tungstic oxide (WO3) [Ibam], start: r²SCAN; G0W0@r²SCAN; lowest direct QP gap from one-shot GW starting from r2SCAN: 2.54 eV; difference between the direct and fundamental band gaps (G0W0 from r2SCAN): 0.00 eV [expt.: WO3 (P21/c): smallest direct gap = 3.5 eV (direct optical gap, photoelectrochemical)]
KGaH2 [Cmcm]; G0W0@r²SCAN; lowest direct QP gap from one-shot GW starting from r2SCAN: 2.29 eV; difference between the direct and fundamental band gaps (G0W0 from r2SCAN): 0.00 eV
ordered K0.5Na0.5AlS2 [P21], start: r²SCAN; G0W0@r²SCAN; lowest direct QP gap from one-shot GW starting from r2SCAN: 5.62 eV; difference between the direct and fundamental band gaps (G0W0 from r2SCAN): 0.01 eV
BAsH2 [P213], start: r²SCAN; G0W0@r²SCAN; lowest direct QP gap from one-shot GW starting from r2SCAN: 4.80 eV; difference between the direct and fundamental band gaps (G0W0 from r2SCAN): 0.00 eV